First-principles data

When the reaction OH* + NH3 → NH2* + H2O (surface group's replacement) on hydroxylated α-cristobalite SiO₂(101) (single silanols, 4.9 OH/nm²) (cell area 1.63 nm²) is calculated with transition-state theory on r²SCAN+rVV10 (remark: not checked against measurements; a higher saddle may lie on the way), the log10 of the rate of crossing the barrier in s⁻¹ (from the gas at 1 Torr, per free site, 100 °C) is -12.3, the log10 of the rate of crossing the barrier in s⁻¹ (from the gas at 1 Torr, per free site, 200 °C) is -9.4, the log10 of the rate of crossing the barrier in s⁻¹ (from the gas at 1 Torr, per free site, 300 °C) is -7.5, the log10 of the rate of crossing the barrier in s⁻¹ (from the gas at 1 Torr, per free site, 400 °C) is -6.1, the log10 of the rate constant of crossing the barrier in s⁻¹ (from the adsorbed state, 100 °C) is -11.4 and the log10 of the rate constant of crossing the barrier in s⁻¹ (from the adsorbed state, 200 °C) is -6.6.